Computed values

rev-vdW-DF2 gives NiCp(NO) adsorbed on Si-terminated NiSi2(111) precovered with 15.6 Si per nm² (1.15 nm² cell) (remark: the surface itself rearranges) a shortest Ni–Si bond length between adsorbate and surface of 2.19 angstrom, a shortest N–Si bond length between adsorbate and surface of 1.75 angstrom, a shortest O–Si bond length between adsorbate and surface of 1.70 angstrom, a maximum Ni–C bond distance in the adsorbate of 2.18 angstrom, a length of the longest C-C bond within the adsorbed species of 1.45 angstrom and a Ni–N bond length in the adsorbate of 1.86 angstrom.